crystal	case	method	remark	result
isolated neutral Lu–Hg diatomic system	lowest electronic state found, head-on collision, by centre-of-mass energy	scalar-relativistic ωB97M-V	not checked against measurements	distance of closest approach r0 at E = 1 eV 2.363 Å; distance of closest approach r0 at E = 3 eV 2.142 Å; distance of closest approach r0 at E = 10 eV 1.844 Å; distance of closest approach r0 at E = 30 eV 1.555 Å; distance of closest approach r0 at E = 100 eV 1.253 Å; distance of closest approach r0 at E = 300 eV 1.006 Å
isolated neutral N–Sn diatomic system	lowest electronic state found, head-on collision, by centre-of-mass energy	scalar-relativistic CCSD(T)	not checked against measurements	distance of closest approach r0 at E = 1 eV 1.510 Å; distance of closest approach r0 at E = 3 eV 1.449 Å; distance of closest approach r0 at E = 10 eV 1.317 Å; distance of closest approach r0 at E = 30 eV 1.134 Å; distance of closest approach r0 at E = 100 eV 0.882 Å; distance of closest approach r0 at E = 300 eV 0.658 Å
isolated neutral Ta–Pb diatomic system	lowest electronic state found, head-on collision, by centre-of-mass energy	scalar-relativistic PBE0	not checked against measurements	distance of closest approach r0 at E = 300 eV 1.029 Å; distance of closest approach r0 at E = 1000 eV 0.782 Å; distance of closest approach r0 at E = 3000 eV 0.590 Å
isolated neutral Si–Ti diatomic system	lowest electronic state found, head-on collision, by centre-of-mass energy	scalar-relativistic CCSD(T)	not checked against measurements; less sure, as one determinant describes the pair poorly	distance of closest approach r0 at E = 100 eV 0.927 Å
an isolated pair of neutral Os and Tl atoms	lowest electronic state found, head-on collision, by centre-of-mass energy	scalar-relativistic MP2	not checked against measurements	distance of closest approach r0 at E = 300 eV 1.037 Å